{"compound": "SiH2Cl2 adsorbed on bare Al(111)", "system": "coverage 0.91 per nm², intact", "method": "r²SCAN+rVV10", "remark": "this method missed its lab check; partly dissociated, with a bond stretched by over 18%; at best metastable, as a reacted form is lower in r2SCAN+rVV10", "Ead (negative values indicate attraction to the surface) [eV]": -0.71}
{"compound": "gaseous triplet PtH2(CH3)2(CO)", "method": "ωB97X-D3(BJ)", "remark": "a species has a lower, rearranged form; a species is a high-lying triplet, not what would really form", "permanent dipole moment [D]": 1.33}
{"compound": "gas-phase dissociative electron attachment e⁻ + MgH(iPr) → Mg(iPr) + H⁻", "method": "PBE0-D3(BJ)//ωB97X-D3(BJ)", "remark": "not checked against measurements", "reaction threshold energy from thermochemistry at 0 K [eV]": 2.09}
{"compound": "amorphous In-Ga-Zn oxide (In:Ga:Zn = 2:1:1)", "system": "In atom (bonded to 5 O; 3.63 Å from the defect) at interstitial H (charge -1; as a hydroxyl; nearest metals Zn at 2.5 Å, Zn at 2.6 Å, Ga at 2.7 Å, In at 2.8 Å and Ga at 3.0 Å)", "method": "LAK on r²SCAN geometries", "remark": "such values missed their lab check, which had only other elements; a learned potential made the glass; the structure isn't a minimum in HSE06; metals trap two of the electrons, and in HSE06 such forms are almost never as stable as charge +1; includes a lasting rearrangement of the glass; the sign means little, as η is near 1", "nuclear quadrupole interaction constant C_Q(¹¹⁵In) [MHz]": 167}
{"compound": "InN", "space_group": "P6₃mc, No. 186", "system": "(101̄0) IDB*, in-plane biaxial strain of −2% (negative = compressive), periodic array with 32 Å spacing", "method": "TASK on r²SCAN geometries", "remark": "not checked against measurements; a shift away from the gap comes only from the repetition", "calculated bandgap narrowing [eV]": -0.006, "valence-band offset relative to the perfect crystal (positive when the edge is higher) [eV]": 0.007, "CBM shift relative to the perfect crystal [eV]": 0.013}
{"compound": "Na–V pair (neutral atoms, isolated)", "system": "lowest electronic state found, positive when V carries the partial positive charge", "method": "scalar-relativistic r²SCAN", "dipole moment at R = 0.45 Å [D]": 2.66, "dipole moment at R = 0.5 Å [D]": 2.75, "dipole moment at R = 0.6 Å [D]": 2.57, "dipole moment at R = 0.7 Å [D]": 1.87, "dipole moment at R = 0.8 Å [D]": 0.92, "dipole moment at R = 0.9 Å [D]": -0.49}
{"compound": "As dangling bond (back-bonds to one As, one Ga and one In) near Al₂O₃ on In₀.₅Ga₀.₅As(001) with an As-terminated surface", "system": "1.3 Å into the In0.5Ga0.5As from interface 1, the upper As-terminated (001) face of In0.5Ga0.5As against Al2O3, total charge +1, reaction: As-H + H on an anion → bare As + H2", "method": "HISS", "remark": "one path at one site in one model; a lower spin state wasn't relaxed; not checked against measurements", "energy of the transition state relative to the final state [eV]": 1.41}
{"compound": "α-Ge", "system": "point defect Taᵢ", "method": "r2SCAN", "remark": "the spin is unsure; a lower state may be missing", "unpaired electron count at charge +1": 0.0, "unpaired electron count at charge 0": 1, "Ta local moment for q = 0 (PAW sphere) [μ_B]": 0.28}
{"compound": "W(110) with 3.5 Cl/nm² on the terrace", "system": "etch step *WCl4 + *Cl → WCl5(g) (the W is an adatom, and takes Cl from the terrace), 1.13 nm² surface cell", "method": "r²SCAN+rVV10", "remark": "not checked against measurements", "reaction energy to the adsorbed products, before desorption [eV]": 0.86, "reaction energy with the product kept adsorbed in its lowest-energy geometry found [eV]": 0.81}
{"compound": "clean amorphous InGaZnO₄ surface", "system": "surface Zn atom (bonded to 3 O, and to O of the adsorbate; 1.7 Å below the adsorbate-free surface's top heavy atom) beside intact adsorbed HCOOH, adsorbate coverage of 0.86 per nm²", "method": "r²SCAN+rVV10", "remark": "one small patch, and a learned potential made the glass; at best metastable, as a reacted form is lower", "shortest Zn-O bond distance [angstrom]": 1.93, "maximum bond distance r_max(Zn–O) [angstrom]": 1.98, "Zn–O(ads) bond length [angstrom]": 2.01}
{"compound": "native oxide of molybdenum, modeled as amorphous MoO₃ with 4.1 OH per nm²", "system": "tetrakis(dimethylamido)hafnium adsorbed on a full inhibitor layer of aniline (bound by aniline + OH* → C6H6N* + H2O; 2.7 per nm²), 1.46 nm² supercell", "method": "transition-state theory on rev-vdW-DF2//r²SCAN+rVV10", "remark": "not checked against measurements; one patch of a glass that a learned potential made; with estimated vibrations", "Arrhenius desorption activation energy of the intact molecule at 250 °C [eV]": 1.37, "base-10 logarithm of the rate constant for desorption of the intact molecule in s⁻¹ at 150 °C": 4.0, "base-10 logarithm of the rate constant for desorption of the intact molecule in s⁻¹ at 250 °C": 7.2, "base-10 logarithm of the rate constant for desorption of the intact molecule in s⁻¹ at 350 °C": 9.3}
{"compound": "gas-phase dissociative electron attachment e⁻ + SnEt4 → SnEt3 + C2H5⁻", "method": "r²SCAN-D4//ωB97X-D3(BJ)", "remark": "not checked against measurements", "reaction threshold energy from thermochemistry at 0 K [eV]": 2.87}
{"compound": "Si-terminated IrSi(011) slab with Ag substituted at one Si site 1.5 Å below the surface", "system": "indexed with b < a < c", "method": "RPBE on rescaled rev-vdW-DF2 geometries", "remark": "the same calculation in rev-vdW-DF2 missed its lab check on pure metals; metastable, as the impurity lies lower away from the site", "substitution energy of Ag for Si relative to bulk Ag and bulk Si [eV]": 3.42}
{"compound": "hydrogenated amorphous silicon carbide (SiC:H) with 42% H (modelled as Si40C44H60)", "system": "reaction Si-CH3 + H2O → Si-OH + CH4 of one molecule with one Si-CH3 bond, at one 1.89 Å bond picked for a low product, with the attacked Si bonded to 3 C and 1 Si, and the leaving C to 3 H and 1 Si at angles of 107°, 107° and 119° to the bond", "method": "rev-vdW-DF2 on r²SCAN+rVV10 geometries", "remark": "barely checked against measurements; the glass is a bond-switching model; probably about 0.2 eV too low, to judge by coupled cluster on molecules", "TS energy (relative to the isolated molecule and bare glass) [eV]": 1.85, "energy barrier relative to the most stable pre-reaction complex at the bond [eV]": 1.30}
{"compound": "monoclinic HfO₂ with a (201) twin boundary", "method": "HSE06", "remark": "not checked against measurements", "excess energy of the grain boundary per unit area [J m⁻²]": 1.546}
{"compound": "OH-terminated α-cristobalite SiO₂(101) bearing 4.9 single Si–OH groups per square nanometer", "system": "Zr atom (in C12H34N4Zr; bonded to 4 N, and to O of the surface) of reacted Zr(NEtMe)4 (turned into C12H34N4Zr (with H2 from the slab, on O)), adsorbate coverage of 0.61 per nm²", "method": "HSE06 ΔSCF on r²SCAN+rVV10 geometries", "remark": "its lab check passed, but had no case like this; its calibration, in a metal, may not carry over; other products may be lower; less sure for a transition metal in a compound", "Zr 3d5/2 core-electron binding energy (CEBE) from the adsorbate-free substrate's vacuum level on a scale anchored to one measured line [eV]": 186.92}
{"compound": "H-covered Si(001)-2×1", "system": "reaction AsH3(g) + H* → AsH2* + H2(g) (exchange with a surface group; the two bonds swap partners) at a surface Si atom, 2.36 nm² cell", "method": "ωB97M-V//r²SCAN+rVV10 with a CCSD(T) cluster correction", "remark": "not checked against measurements", "adsorption energy before reaction (negative if bound) [eV]": -0.27, "overall reaction energy, from separated reactants to separated products [eV]": -0.39, "pre-desorption reaction energy, from separated reactants to adsorbed products [eV]": -0.42, "desorption energy of the gas-phase product [eV]": 0.03}
{"compound": "4H-SiC", "system": "point defect N(C), 4H, hexagonal carbon site, +1 charge state, defect density 1e20 cm⁻³, electron-phonon scattering neglected, isotropic average", "method": "PBEsol (partly with r²SCAN force constants) + T-matrix and Boltzmann transport", "remark": "the same calculation in r2SCAN missed its lab check on dopants that give free carriers; the defect's scattering is probably a little low", "decrease in the lattice contribution to the thermal conductivity at 300 K [%]": 3.3, "defect contribution to the thermal resistivity at 300 K [m K/kW]": 0.079}
{"compound": "surface-bound CH₃C on silicon-terminated NiSi₂(111)", "method": "rev-vdW-DF2", "sum of net atomic Bader charges over the adsorbate [e]": -1.37, "change in work function due to adsorption of one adsorbate per 1.15 nm² [eV]": -0.15, "top harmonic vibrational frequency of the adsorbed species [cm-1]": 2971}
{"compound": "an extra Na atom in organosilicate glass (SiCOH) with one methyl group to three Si", "system": "charge 0, mean over cells' lowest sites", "method": "r2SCAN", "remark": "not checked against measurements; the glass is a bond-switching model", "dissolution energy relative to bulk Na [eV]": 0.84, "solution energy (atomic Na reference) [eV]": -0.24}
{"compound": "Al termination of θ-CuAl₂(110) at an adsorbate coverage of one Cl atom per simulation cell", "system": "cut with its top layer 1.35 Å above the next (Al) layer, termination variant 1, 163 Å² surface cell", "method": "r2SCAN", "remark": "not checked against measurements", "share of surface-reflected electrons that conserve k∥": 0.87, "fraction of electrons reflected into a different band": 0.22}
{"compound": "bare C54-phase TiSi₂(001)", "system": "acetylacetone (enol) adsorbed, 1.57 nm² supercell", "method": "transition-state theory on optB88-vdW//r²SCAN+rVV10", "remark": "not checked against measurements; the slab has a lower form", "Arrhenius desorption activation energy of the intact molecule at 250 °C [eV]": 2.30, "base-10 logarithm of the rate constant for desorption of the intact molecule in s⁻¹ at 150 °C": -8.6, "base-10 logarithm of the rate constant for desorption of the intact molecule in s⁻¹ at 250 °C": -3.3, "base-10 logarithm of the rate constant for desorption of the intact molecule in s⁻¹ at 350 °C": 0.2, "base-10 logarithm of the rate constant for desorption of the intact molecule in s⁻¹ at 450 °C": 2.7}
{"compound": "Mo(110)-(2×1) with 0.5 ML of O in threefold hollow sites", "system": "N atom (bonded to O, and to 3 Mo of the surface) of intact adsorbed NO, adsorbate coverage of 0.89 per nm²", "method": "RPBE ΔSCF on r²SCAN+rVV10 geometries", "remark": "not checked against measurements; a bond of the surface opens", "nitrogen 1s core-electron binding energy shift (ΔCEBE) from N bonded to 3 H in gaseous NH₃, after addition of the work function of the surface without adsorbate [eV]": -2.32}
{"compound": "B–Mg pair (neutral atoms, isolated)", "system": "lowest of the calculated electronic states", "method": "scalar-relativistic r²SCAN", "highest occupied orbital eigenvalue εH at 0.3 Å [eV]": -5.88, "highest occupied orbital eigenvalue εH at 0.35 Å [eV]": -5.61, "highest occupied orbital eigenvalue εH at 0.4 Å [eV]": -5.58, "highest occupied orbital eigenvalue εH at 0.45 Å [eV]": -5.65, "highest occupied orbital eigenvalue εH at 0.5 Å [eV]": -5.56, "highest occupied orbital eigenvalue εH at 0.6 Å [eV]": -5.12}
{"compound": "bare α-Al₂O₃ (0001) substrate", "system": "Si atom (in C4H12NSi; bonded to 2 C and N, and to O of the surface) of the adsorbed product of the step SiMe2(NMe2)2 → SiMe2(NMe2)* + NMe2*, adsorbate coverage of 0.73 per nm²", "method": "r²SCAN on r²SCAN+rVV10 geometries", "remark": "the product may have lower forms", "atoms-in-molecules (AIM) charge on Si in the ground state [e]": 2.92, "Bader charge on Si in the core-hole state, including the charge of the hole [e]": 2.31, "Bader electron gain ΔN of the adsorbate in response to core ionization (overestimates the transferred charge)": 0.26}
{"compound": "Rh/Rh(111), single adatom at a B-type step with alternating Rh and In edge atoms", "method": "transition-state theory on r²SCAN+rVV10 with PBEsol's prefactor", "remark": "this method missed its lab check on barriers; the adatom is metastable, as it's lower once it enters or rearranges the surface; the slab's magnetism may be an artefact; the added element's arrangement is assumed", "k_terrace per path for hopping (T = 25 °C) [s⁻¹]": 9.4e+08, "k_terrace per path for hopping (T = 100 °C) [s⁻¹]": 4.4e+09, "k_terrace per path for hopping (T = 250 °C) [s⁻¹]": 2.6e+10, "k_terrace per path for hopping (T = 400 °C) [s⁻¹]": 7e+10}
{"compound": "interstitial O₂ in amorphous InGaZnO_x (In:Ga:Zn = 2:1:3)", "system": "EF = EC, O₂ gas reference", "method": "HSE06", "remark": "a learned potential made the glass; not checked against measurements, and a related check on crystals missed; without dispersion", "standard deviation among sites neighboring voids of the formation energy of the defect with charge 0 [eV]": 0.58, "standard deviation among sites neighboring voids of the formation energy of the defect with charge -1 [eV]": 0.40, "standard deviation among sites neighboring voids of the formation energy of the defect with charge -2 [eV]": 0.31}
{"compound": "Ni monomer on the bare WC(0001) surface with W termination", "system": "prior to any reaction with the substrate", "method": "RPBE", "remark": "the same calculation in r2SCAN+rVV10 missed its lab check", "atomic binding energy to the surface, referenced to the atom in vacuum (positive if bound) [eV]": 4.11}
{"compound": "a-InGaO (In:Ga = 3:1)", "system": "In atom (bonded to 5 O and 1 H; to 5 O without the defect; 2.04 Å from the defect) at an O vacancy holding one H (charge +1; as H on metal; the missing O was bonded to 3 In; nearest metals In at 2.0 Å, In at 2.1 Å, In at 2.2 Å, In at 3.7 Å and In at 3.7 Å)", "method": "LAK on r²SCAN geometries", "remark": "such values missed their lab check, which had only other elements; a learned potential made the glass; the sign means little, as η is near 1", "nuclear quadrupole interaction constant C_Q(¹¹⁵In) [MHz]": -343}
{"compound": "Bi₂Hf", "space_group": "Pnnm, No. 58", "system": "geometry optimized at the r²SCAN level, axis convention c < a < b", "method": "LAK + Boltzmann transport with a constant relaxation time", "remark": "the same calculation in r2SCAN missed its lab check on Hall coefficients for a constant mean free path; without dispersion, so weakly bound layers or chains may lie too far apart; the mean Hall coefficient's sign depends on the scattering that is assumed; so anisotropic that a polycrystal's value can lie far from the mean", "ordinary Hall coefficient R0 at 295 K in a weak field parallel to a (negative for electron-like carriers) [×10⁻¹⁰ m³/C]": 8.19, "initial slope dρ_H/dB of the ordinary Hall resistivity for B ∥ b at 295 K (negative if electron-like) [×10⁻¹⁰ m³/C]": -7.24, "normal Hall coefficient at 295 K in a weak magnetic field parallel to c (negative for n-type conduction) [×10⁻¹⁰ m³/C]": -12.3, "directional mean of the ordinary Hall coefficient for ωcτ ≪ 1 at 295 K (RH < 0 for electrons) [×10⁻¹⁰ m³/C]": -3.77}
{"compound": "stepped Ir(100) surface with a single Mo adatom at a close-packed step", "method": "transition-state theory on RPBE with r²SCAN+rVV10's prefactor", "remark": "the same calculation in r2SCAN+rVV10 missed its lab check on barriers", "rate constant k(25 °C) per path for descent of the step by hopping [s⁻¹]": 4.7e-16, "rate constant k(100 °C) per path for descent of the step by hopping [s⁻¹]": 2e-10, "rate constant k(250 °C) per path for descent of the step by hopping [s⁻¹]": 0.00049, "rate constant k(400 °C) per path for descent of the step by hopping [s⁻¹]": 1.7}
{"compound": "gaseous FeI2(CO)2", "system": "name: dicarbonyldiiodoiron", "method": "PBE0-D3(BJ)//ωB97X-D3(BJ)", "remark": "not checked against measurements; a ground state's spin is unsure; probably a little low, as the bonds to iodine come out too short", "VEA [eV]": 2.35}